Calculated properties

Formula & Space group & Case & Method & Remark & Result \\
\hline
AgPd$_2$Sn & #123 & - & vdW-DF3-opt2 & - & DOS near E$_F$ (about ±0.2 eV) 0.445 states/eV per atom \\
AlBa$_2$Ca & #99 & - & OFR2 & - & DOS near E$_F$ (about ±0.2 eV) 1.281 states/eV per atom; average Fermi velocity 2.535 10⁵ m/s \\
NiRhSc$_2$ & #123 & - & r²SCAN & - & DOS near E$_F$ (about ±0.2 eV) 0.487 states/eV per atom; average Fermi velocity 5.150 10⁵ m/s \\
MgTaCo2 & P4/mmm & +1.6% biaxial strain in the (001) plane, other dimensions held & HISS & - & DOS near E$_F$ (about ±0.2 eV) 0.377 states/eV per atom; DOS spin polarization near E$_F$ -16.72 %; maximum local spin moment 1.750 μ_B \\
antiperovskite AuCa$_3$N & - & - & GGA-PBEsol & - & DOS near E$_F$ (about ±0.2 eV) 0.505 states/eV per atom \\
Pd2InSn & P4/mmm & - & WC & - & DOS near E$_F$ (about ±0.2 eV) 0.316 states/eV per atom \\
AuNNi$_2$Zn & #123 & - & AM05 & - & DOS near E$_F$ (about ±0.2 eV) 0.606 states/eV per atom \\
BaGeZn & #187 & - & GGA-PBEsol & - & DOS near E$_F$ (about ±0.2 eV) 0.542 states/eV per atom; average Fermi velocity 2.029 10⁵ m/s; modulus of rigidity (Hill average) 30.98 GPa; Hill Young's modulus E$_H$ 75.91 GPa; elastic stiffness coefficient c$_{11}$ 98.69 GPa; elastic stiffness coefficient c$_{12}$ 31.10 GPa \\
MoN$_4$Ti$_3$ & #187 & - & SOGGA11 & - & DOS near E$_F$ (about ±0.2 eV) 0.695 states/eV per atom \\
Al$_3$InP$_4$ & #139 & - & r²SCAN & - & DOS near E$_F$ (about ±0.2 eV) 0.402 states/eV per atom \\
V & #227 & - & LDA & - & DOS near E$_F$ (about ±0.2 eV) 1.482 states/eV per atom \\
IrRuSc$_2$ & #123 & - & AM05 & doubtful & DOS near E$_F$ (about ±0.2 eV) 0.471 states/eV per atom; average Fermi velocity 6.034 10⁵ m/s \\
AsB$_3$In$_2$P$_4$ & #160 & - & r2SCAN+D3(BJ) & - & DOS near E$_F$ (about ±0.2 eV) 0.095 states/eV per atom \\
GePb$_5$Sn$_2$ & #156 & - & LDA & - & DOS near E$_F$ (about ±0.2 eV) 0.245 states/eV per atom \\
As$_4$MoTaW$_2$ & #25 & - & rev-vdW-DF2 & - & DOS near E$_F$ (about ±0.2 eV) 0.528 states/eV per atom \\
As$_2$TaW & #44 & - & LDA & - & DOS near E$_F$ (about ±0.2 eV) 0.359 states/eV per atom; average Fermi velocity 5.005 10⁵ m/s; modulus of rigidity (Hill average) 110.4 GPa; Hill Young's modulus E$_H$ 283.1 GPa; VRH Poisson's ratio 0.282; longitudinal wave speed c$_L$ in a polycrystal 5.241 km s⁻¹ \\
AlMo$_2$Ru & #71 & - & HSE & - & DOS near E$_F$ (about ±0.2 eV) 0.379 states/eV per atom; average Fermi velocity 5.740 10⁵ m/s \\
AgAl$_2$Zr & #123 & in the unit cell of ZrCuAl$_2$ & r²SCAN & - & DOS near E$_F$ (about ±0.2 eV) 0.364 states/eV per atom; average Fermi velocity 6.194 10⁵ m/s; Drude ħω_p (rms average over x, y and z) 5.092 eV; ħω_p,ab 4.780 eV; bare c-axis plasma frequency ω$_p$,c 5.665 eV; directionally averaged resistivity–mean free path product 13.80 10⁻¹⁶ Ω m² \\
Ag$_3$Cd & #187 & - & MS-PBEl & - & DOS near E$_F$ (about ±0.2 eV) 0.285 states/eV per atom \\
Ag$_8$Cr & #139 & - & optB88-vdW & - & DOS near E$_F$ (about ±0.2 eV) 0.304 states/eV per atom; DOS spin polarization near E$_F$ -13.18 %; maximum local spin moment 3.883 μ_B \\
Ca$_4$Co & #221 & - & r²SCAN & - & DOS near E$_F$ (about ±0.2 eV) 0.704 states/eV per atom \\
Ir2In3 & P-3m1 & - & HSE & - & DOS near E$_F$ (about ±0.2 eV) 0.487 states/eV per atom \\
C$_2$SnV$_4$Zn & #187 & - & r²SCAN & - & DOS near E$_F$ (about ±0.2 eV) 0.661 states/eV per atom \\
GeSi$_3$Ti$_2$ & #5 & - & GGA-PBEsol & - & DOS near E$_F$ (about ±0.2 eV) 0.371 states/eV per atom; Drude ħω_p (rms average over x, y and z) 5.071 eV; directionally averaged resistivity–mean free path product 12.44 10⁻¹⁶ Ω m² \\
Cu$_2$GeSnY$_2$ & #187 & - & vdW-DF3-opt2 & - & DOS near E$_F$ (about ±0.2 eV) 0.341 states/eV per atom \\
Au$_2$Ga$_2$ScSr & #164 & in the unit cell of SrYAu$_2$Ga$_2$ & r²SCAN & - & DOS near E$_F$ (about ±0.2 eV) 0.436 states/eV per atom \\
rock salt GaTe & - & shear strain of +2.25% between the [001] and [110] directions & LDA & - & DOS near E$_F$ (about ±0.2 eV) 0.414 states/eV per atom; average Fermi velocity 11.09 10⁵ m/s \\
CuMgNiSc & #216 & - & GGA-PBEsol & - & DOS near E$_F$ (about ±0.2 eV) 0.690 states/eV per atom; average Fermi velocity 5.255 10⁵ m/s; modulus of rigidity (Hill average) 41.31 GPa; Hill Young's modulus E$_H$ 108.7 GPa; elastic stiffness coefficient c$_{11}$ 136.1 GPa; elastic stiffness coefficient c$_{12}$ 79.75 GPa \\
InP3Sb4 & Cm & on the lattice of InB3Sb4 & r²SCAN & - & DOS near E$_F$ (about ±0.2 eV) 0.421 states/eV per atom \\
AgZnZr$_4$ & #123 & in the unit cell of Ti$_4$AgZn & r²SCAN & - & DOS near E$_F$ (about ±0.2 eV) 0.674 states/eV per atom; Drude ħω_p (rms average over x, y and z) 4.123 eV; ħω_p,ab 4.188 eV; bare c-axis plasma frequency ω$_p$,c 3.991 eV; directionally averaged resistivity–mean free path product 13.12 10⁻¹⁶ Ω m²; bulk resistivity × MFP, basal plane 12.29 10⁻¹⁶ Ω m² \\
AgCu$_4$Nb & #216 & - & GGA-PBEsol & - & DOS near E$_F$ (about ±0.2 eV) 0.472 states/eV per atom; modulus of rigidity (Hill average) 78.63 GPa; Hill Young's modulus E$_H$ 205.3 GPa; elastic stiffness coefficient c$_{11}$ 262.1 GPa; elastic stiffness coefficient c$_{12}$ 133.4 GPa; elastic stiffness coefficient c$_{44}$ 89.92 GPa \\
InNTi$_3$ & #65 & - & HSE & - & DOS near E$_F$ (about ±0.2 eV) 0.540 states/eV per atom \\